{"compound": "FeGa3", "space_group": "P4_2/mnm, No. 136", "system": "(0 0 1) slab, 16.2 Å slab", "method": "DFT (PBEsol)", "average nearest-neighbor distance [Å]": 2.374, "distance between the top and bottom atomic planes of the slab [Å]": 16.09, "shortest interatomic distance d_min [Å]": 2.305}
{"compound": "Si8Ge3C3Sn2", "space_group": "P3m1", "method": "DFT (PBE)", "remark": "doubtful: the cell and its end members may not have kept one structure", "enthalpy of mixing ΔH_mix from the P3m1 end members Si4Ge3Sn and Si4C3Sn [meV/atom]": 132.3}